First-principles data

With rev-vdW-DF2, we obtain for the reaction Ru(acac)2(CO)2* → Ru(acac)2(CO)* + CO* on Ru(0001) precovered with 1.9 acac per nm² (1.59 nm² cell, acac: acetylacetonate) (remark: this method missed its lab check on clean surfaces' barriers; the saddle has no imaginary mode on a rigid slab; any barrier to entering the layer is left out) an E<sub>TS</sub> − E(gas-phase reactant) of -1.62 eV.
Calculations on the reaction SiI3N(C(CH3)(NCH3))(CH3)* → SiI2N(C(CH3)(NCH3))(CH3)* + I* on Si-terminated MnP-type RhSi(011) (axes b < a < c) with rev-vdW-DF2 (remark: this method missed its lab check) yield an E<sub>TS</sub> − E(gas-phase reactant) of -1.50 eV.
With optB88-vdW//rev-vdW-DF2, we obtain for *CH<sub>3</sub>CH(CH<sub>3</sub>)OH → *CH<sub>3</sub>CH(CH<sub>2</sub>)OH + *H on CO*-precovered Rh(111), 9.9 CO* nm⁻² (lateral cell area: 1.01 nm²) (remark: the same calculation in rev-vdW-DF2 missed its lab check on clean surfaces' barriers; any barrier to entering the layer is left out) an E<sub>TS</sub> − E(gas-phase reactant) of 0.19 eV.
With RPBE//rev-vdW-DF2, we obtain for the reaction N2* → 2 N* on Si-terminated C49-TiSi2(021) (axes a < c < b) an E<sub>TS</sub> − E(gas-phase reactant) of 0.58 eV.
With rev-vdW-DF2, we obtain for AlH<sub>2</sub>I* dissociation to AlH<sub>2</sub>* + I* at the (110) surface of molybdenum (remark: this method missed its lab check) an E<sub>TS</sub> − E(gas-phase reactant) of -3.70 eV.
With r2SCAN+rVV10//rev-vdW-DF2, we obtain for the reaction I2* → 2 I* on Ni-terminated δ-Ni2Si(100) (axes b < a < c) (remark: the same calculation in rev-vdW-DF2 missed its lab check; the saddle is mainly another motion than the bond's breaking; a reactant or product has no intact minimum) an E<sub>TS</sub> − E(gas-phase reactant) of -1.51 eV.
With r2SCAN+rVV10//rev-vdW-DF2, we obtain for the conversion of the SiCl<sub>3</sub>OC(CH<sub>3</sub>)(CHC(CH<sub>3</sub>)(O)) adsorbate to acetylacetonate and SiCl<sub>3</sub> adspecies at the Si-terminated (111) face of CoSi<sub>2</sub> (acac: acetylacetonate) (remark: the same calculation in rev-vdW-DF2 missed its lab check; DFT didn't follow the whole path) an E<sub>TS</sub> − E(gas-phase reactant) of 0.07 eV.
Calculations on PF<sub>3</sub>* → PF<sub>2</sub>* + F* on the Al-terminated RuAl(100) surface with RPBE//rev-vdW-DF2 (remark: the saddle has no imaginary mode on a rigid slab) yield an E<sub>TS</sub> − E(gas-phase reactant) of -1.27 eV.